r2SCAN predicts that YPdZnSi2 (I-4m2) has an electrons per atom (filled shells, Si 3p) of 3.3 and a band centre from the Fermi level (filled shells, Si 3p) of -3.87 eV.

r2SCAN+rVV10 gives C14H16CuN2O6 (P-1) an electrons per atom (filled shells, N 2p) of 3.6, a band centre from the valence band top (filled shells, N 2p) of -5.37 eV, an electrons per atom (filled shells, H 1s) of 0.6, a band centre from the valence band top (filled shells, H 1s) of -6.19 eV, an electrons per atom (filled shells, Cu 3d) of 9.3 and a band centre from the valence band top (filled shells, Cu 3d) of -2.18 eV.

r2SCAN predicts that Y3CBi (Cmmm) has an electrons per atom (filled shells, Y 4d) of 2.0, an electrons per atom (filled shells, C 2p) of 3.3, a band centre from the Fermi level (filled shells, C 2p) of -2.52 eV, an electrons per atom (filled shells, Bi 6s) of 1.6, a band centre from the Fermi level (filled shells, Bi 6s) of -11.56 eV and an electrons per atom (filled shells, Bi 6p) of 3.8.

r2SCAN gives Ba4AlGe3 (Pmm2) an electrons per atom (filled shells, Ge 4p) of 3.6 and a band centre from the Fermi level (filled shells, Ge 4p) of -1.92 eV.

r2SCAN+rVV10 gives C19H10AuClF4NPS (P-1) an electrons per atom (filled shells, N 2p) of 3.5, a band centre from the valence band top (filled shells, N 2p) of -3.83 eV, an electrons per atom (filled shells, H 1s) of 0.7, a band centre from the valence band top (filled shells, H 1s) of -5.25 eV, an electrons per atom (filled shells, Au 5d) of 9.6 and a band centre from the valence band top (filled shells, Au 5d) of -2.07 eV.

r2SCAN predicts that La2PtCu4Ga3 (P-4m2) has an electrons per atom (filled shells, La 5d) of 2.2, a band centre from the Fermi level (filled shells, La 5d) of -2.53 eV, an electrons per atom (filled shells, La 4f) of 0.2, a band centre from the Fermi level (filled shells, La 4f) of -1.84 eV, an electrons per atom (filled shells, Pt 5d) of 9.1 and a band centre from the Fermi level (filled shells, Pt 5d) of -3.21 eV.

r2SCAN gives LaPtCuAl2 (P4/nmm) an electrons per atom (filled shells, La 5d) of 2.2, a band centre from the Fermi level (filled shells, La 5d) of -2.41 eV, an electrons per atom (filled shells, La 4f) of 0.2, a band centre from the Fermi level (filled shells, La 4f) of -1.92 eV, an electrons per atom (filled shells, Pt 5d) of 9.0 and a band centre from the Fermi level (filled shells, Pt 5d) of -3.75 eV.

r2SCAN predicts that VCrFeGe (F-43m) has an electrons per atom (filled shells, Ge 4s) of 1.3, a band centre from the Fermi level (filled shells, Ge 4s) of -10.47 eV, an electrons per atom (filled shells, Ge 4p) of 3.1 and a band centre from the Fermi level (filled shells, Ge 4p) of -4.79 eV.

r2SCAN+U+rVV10 gives SrMnCl5 (C2/c) an electrons per atom (filled shells, Mn 3d) of 5.1, a band centre from the valence band top (filled shells, Mn 3d) of -3.46 eV, an electrons per atom (filled shells, Cl 3p) of 5.6 and a band centre from the valence band top (filled shells, Cl 3p) of -1.78 eV.

r2SCAN+rVV10 gives C28H24O4S4 (P-1) an electrons per atom (filled shells, S 3p) of 3.9 and a band centre from the valence band top (filled shells, S 3p) of -2.99 eV.

r2SCAN+rVV10 gives ordered TlBa0.5Ca0.5Cl3 (P2_1/c) an electrons per atom (filled shells, Tl 6s) of 2.0, a band centre from the valence band top (filled shells, Tl 6s) of -2.85 eV, an electrons per atom (filled shells, Tl 6p) of 0.8, an electrons per atom (filled shells, Ba 5p) of 6.0, a band centre from the valence band top (filled shells, Ba 5p) of -10.99 eV and an electrons per atom (filled shells, Cl 3p) of 5.7.

r2SCAN gives Ba2Pd4InGe (P-3m1) an electrons per atom (filled shells, Ba 5p) of 6.0, a band centre from the Fermi level (filled shells, Ba 5p) of -13.87 eV, an electrons per atom (filled shells, Pd 4d) of 9.5, a band centre from the Fermi level (filled shells, Pd 4d) of -2.96 eV, an electrons per atom (filled shells, In 5s) of 1.3 and a band centre from the Fermi level (filled shells, In 5s) of -5.95 eV.

r2SCAN+rVV10 predicts that Rb2BiNpTe4 (P2/m) has an electrons per atom (filled shells, Np 5f) of 4.2, a band centre from the valence band top (filled shells, Np 5f) of -0.55 eV, an electrons per atom (filled shells, Te 5s) of 1.8, a band centre from the valence band top (filled shells, Te 5s) of -10.54 eV, an electrons per atom (filled shells, Te 5p) of 4.7 and a band centre from the valence band top (filled shells, Te 5p) of -2.06 eV.

r2SCAN predicts that Ti5Mn24 (I-43m) has an electrons per atom (filled shells, Ti 3d) of 3.0, a band centre from the Fermi level (filled shells, Ti 3d) of -1.59 eV, an electrons per atom (filled shells, Mn 3d) of 5.7 and a band centre from the Fermi level (filled shells, Mn 3d) of -2.96 eV.

r2SCAN predicts that ordered CaAu2Ga0.5Al1.5 (P-4m2) has an electrons per atom (filled shells, Au 5d) of 9.6, a band centre from the Fermi level (filled shells, Au 5d) of -5.44 eV, an electrons per atom (filled shells, Ga 4s) of 1.3, a band centre from the Fermi level (filled shells, Ga 4s) of -6.52 eV, an electrons per atom (filled shells, Ga 4p) of 2.6 and a band centre from the Fermi level (filled shells, Ga 4p) of -3.24 eV.

r2SCAN gives Dy3FeGaSe7 (P63) an electrons per atom (filled shells, Se 4p) of 4.7 and a band centre from the valence band top (filled shells, Se 4p) of -3.01 eV.

r2SCAN predicts that Y2Pd12Sn7 (P-3) has an electrons per atom (filled shells, Y 4d) of 2.0, a band centre from the Fermi level (filled shells, Y 4d) of -2.41 eV, an electrons per atom (filled shells, Pd 4d) of 9.4, a band centre from the Fermi level (filled shells, Pd 4d) of -3.31 eV, an electrons per atom (filled shells, Sn 5s) of 1.4 and a band centre from the Fermi level (filled shells, Sn 5s) of -8.16 eV.

r2SCAN+rVV10 gives UCl4F (I4/m) an electrons per atom (filled shells, F 2p) of 5.4 and a band centre from the valence band top (filled shells, F 2p) of -5.43 eV.

r2SCAN+rVV10 predicts that Ta2MoSeS5 (Cm) has an electrons per atom (filled shells, Ta 5d) of 3.8, an electrons per atom (filled shells, Mo 4d) of 5.1, a band centre from the Fermi level (filled shells, Mo 4d) of -2.91 eV, an electrons per atom (filled shells, Se 4p) of 4.3, a band centre from the Fermi level (filled shells, Se 4p) of -2.78 eV and an electrons per atom (filled shells, S 3p) of 4.4.

r2SCAN+rVV10 gives Y5Bi3 (P6_3/mcm) an electrons per atom (filled shells, Y 4d) of 2.2, a band centre from the Fermi level (filled shells, Y 4d) of -1.88 eV, an electrons per atom (filled shells, Bi 6s) of 1.6, a band centre from the Fermi level (filled shells, Bi 6s) of -11.58 eV, an electrons per atom (filled shells, Bi 6p) of 3.7 and a band centre from the Fermi level (filled shells, Bi 6p) of -3.21 eV.

r2SCAN+U gives FeSbO2 (R-3m) an electrons per atom (filled shells, Fe 3d) of 5.8, a band centre from the Fermi level (filled shells, Fe 3d) of -6.45 eV, an electrons per atom (filled shells, Sb 5s) of 1.7, a band centre from the Fermi level (filled shells, Sb 5s) of -8.57 eV, an electrons per atom (filled shells, Sb 5p) of 2.3 and a band centre from the Fermi level (filled shells, Sb 5p) of -4.49 eV.

r2SCAN+rVV10 predicts that K4Ce3MnSe8 (R-3m) has an electrons per atom (filled shells, K 3p) of 6.0, a band centre from the Fermi level (filled shells, K 3p) of -13.89 eV, an electrons per atom (filled shells, Ce 5d) of 1.9, an electrons per atom (filled shells, Ce 4f) of 1.2, a band centre from the Fermi level (filled shells, Ce 4f) of -0.49 eV and an electrons per atom (filled shells, Mn 3d) of 5.3.

r2SCAN gives Sc4Ga2S (C2/m) an electrons per atom (filled shells, S 3p) of 4.6 and a band centre from the Fermi level (filled shells, S 3p) of -5.35 eV.

r2SCAN+U gives Cr2UTcO8 (Cmmm) an electrons per atom (filled shells, Tc 4d) of 4.8, a band centre from the valence band top (filled shells, Tc 4d) of -3.96 eV, an electrons per atom (filled shells, O 2p) of 4.8 and a band centre from the valence band top (filled shells, O 2p) of -4.84 eV.